First-principles data

amorphous SiO2 surface with OH at an areal density of 4.1 nm⁻², surface O atom (bonded to Si, and to Hf of the adsorbate; 0.3 Å below the adsorbate-free surface's top heavy atom; one of 2 alike) beside the adsorbed product of the step O-H* + O-Hf(OH)3* → (O)2Hf(OH)2* + H2O (earlier: HfCl4 binds at O-H and loses Cl as HCl, then H2O replaces the grafted group's Cl with OH, releasing HCl (three times)), surface concentration Γ = 0.69 nm⁻² by r2SCAN ΔSCF on r2SCAN+rVV10 geometries (remark: its lab check passed, but had no case like this; one small patch, and a learned potential made the glass; the surface is metastable, as it has a lower form; the product may have lower forms) → core-level O 1s binding energy (from the vacuum level of the adsorbate-free surface, calibrated to one measured line) 537.18 eV, core-level O 1s binding-energy shift (relative to the substrate's own line) -1.03 eV, initial-state part of the O 1s shift (relative to the substrate's own line) -0.67 eV, final-state (screening) part of the O 1s shift (relative to the substrate's own line) -0.36 eV